Calculated properties

- Cl6CsIrNaRb (F-43m): MACE-MPA-0+D3(BJ) (machine-learned potential) (remark: doubtful: the cell and its end members may not have kept one structure) mixing enthalpy with respect to Fm-3m Rb2NaIrCl6 and Fm-3m Cs2NaIrCl6 0.764 meV atom⁻¹